DFT results

- rock-salt hafnium(III) nitride: PBE electronic DOS in a window of about ±0.4 eV centered on the Fermi energy 0.315 states/eV per atom
- fcc elemental cadmium: LAK (remark: doubtful) electronic DOS in a window of about ±0.4 eV centered on the Fermi energy 0.368 states/eV per atom
- ordered Hf₀.₅Ti₀.₅N (No. 123), 1/1 SL: PBEsol electronic DOS in a window of about ±0.4 eV centered on the Fermi energy 0.397 states/eV per atom, Drude plasma energy ħω_p averaged over directions 7.989 eV, in-plane Drude plasma frequency 7.988 eV, intraband plasma frequency ω_p (E ∥ c) 7.992 eV, mean ρ_0 × λ over crystal directions 6.245 10⁻¹⁶ Ω m², ρλ perpendicular to the c-axis 6.312 10⁻¹⁶ Ω m²
- face-centered cubic elemental ruthenium: optB86b-vdW electronic DOS in a window of about ±0.4 eV centered on the Fermi energy 1.098 states/eV per atom